{"formula": "Si₂CGe", "sg": "#156", "case": "+2.4% equibiaxial strain in (0001), other strain components zero", "xc": "DFT-PBEsol", "ρ(300 K) [uOhm cm]": 73.7}
{"formula": "SrY₃Zn₂", "sg": "#123", "case": "same cell size and shape as SrCa₃Zn₂", "xc": "DFT-r2SCAN", "ρ(300 K) [uOhm cm]": 98.1}
{"formula": "Zr₃NbGa₂C₂", "sg": "#156", "xc": "DFT-r2SCAN", "ρ(300 K) [uOhm cm]": 48.0}
{"formula": "MgRh₂In", "sg": "#225", "case": "same cell size and shape as MgNi₂In", "xc": "DFT-PBEsol", "ρ(300 K) [uOhm cm]": 3.1}
{"formula": "Y₂AgGa", "sg": "#123", "xc": "DFT-r2SCAN", "ρ(300 K) [uOhm cm]": 31.1}
{"formula": "BaCa", "sg": "#164", "xc": "DFT-PBEsol", "ρ(300 K) [uOhm cm]": 54.7}
{"formula": "Zr₆GaSi", "sg": "#200", "xc": "DFT-r2SCAN", "remark": "doubtful", "ρ(300 K) [uOhm cm]": 97.4}
{"formula": "Ta₂SiGe₃", "sg": "#5", "xc": "DFT-PBEsol", "ρ(300 K) [uOhm cm]": 32.1, "measured": "TaGe1.5Si0.5 (alloy, P6222): resistivity = 46 μΩ cm (298 K)"}